Calculated properties

compound	space group	case	functional	remark	ΔEf [eV]
ordered In0.75Al0.25Sb	Amm2, #38	neutral aluminum-on-indium antisite (site 2 of 2), relative to the pure elements, supercell of 32 atoms	DFT-r2SCAN	-	-0.01
As1 Ba2 Pd6 Si1	R-3m, #166	neutral silicon-on-palladium antisite, relative to the pure elements, supercell of 30 atoms	DFT-r2SCAN	-	0.98
Hf2Zr3Sb3 (hafnium zirconium antimonide)	P63/mcm, #193	neutral native antimony interstitial, relative to the pure elements, supercell of 32 atoms	SevenNet-l3i5 (machine-learned potential)	-	-0.83
YPd4P2	P42/mnm	neutral Pd vacancy, 28-atom cell, from the pure elements	DFT-PBEsol	-	1.23
zircon-type LuCrO4	-	neutral lutetium-site vacancy, relative to the pure elements, supercell of 36 atoms	OFR2	doubtful: it includes the strain energy of another functional's geometry	8.45
intermetallic TiFeNiAl	F-43m, #216	neutral iron-on-titanium antisite, relative to the pure elements, supercell of 32 atoms	DFT-PBEsol	-	1.30
Al2 Ga2 Mg1 O8 Zn1	Imm2, #44	neutral oxygen-site vacancy (next to 2 Al, 1 Ga and 1 Mg), relative to the pure elements, supercell of 28 atoms	DFT-HSE06	doubtful: it includes the strain energy of another functional's geometry	6.33
Ti3Ir2Ge3 (titanium iridium germanide)	P-62m, #189	neutral titanium-on-iridium antisite, relative to the pure elements, supercell of 24 atoms	r2SCAN+SOC	doubtful: it includes the strain energy of another functional's geometry	1.86
YSc3In2N6	P-3m1	neutral In vacancy, 36-atom cell, from the pure elements	DFT-PBEsol	-	5.26
ordered Sn0.6Ge0.4Se2	P-3m1, #164	neutral selenium-site vacancy (site 1 of 5), relative to the pure elements, supercell of 45 atoms	MACE-MPA-0 (machine-learned potential)	doubtful: it includes the strain energy of another functional's geometry	1.03
MgZn6O7	R3m	neutral O vacancy (site 5 of 7), 42-atom cell, from the pure elements	DFT-PBEsol	-	3.78
YGaO3 (yttrium gallium oxide)	C2/c, #15	neutral gallium-on-yttrium antisite (site 1 of 2), relative to the pure elements, supercell of 40 atoms	DFT-PBEsol	-	4.70
Ca2Pt3AlGe4	P-4m2	neutral Pt vacancy (8-fold site), 30-atom cell, from the pure elements	DFT-HSE06	doubtful: it includes the strain energy of another functional's geometry	2.23
PdAu2Sn2	C2/c	neutral Sn-on-Pd antisite, 30-atom cell, from the pure elements	DFT-HSE06	doubtful: it includes the strain energy of another functional's geometry	1.43
S3 Se1 Sn1 Zr1	C2/m, #12	neutral zirconium-site vacancy, relative to the pure elements, supercell of 24 atoms	DFT-PBEsol	-	6.94
Mg3CdZn3O7	R3m	neutral Zn vacancy (site 3 of 3), 42-atom cell, from the pure elements	MACE-MPA-0 (machine-learned potential)	-	5.04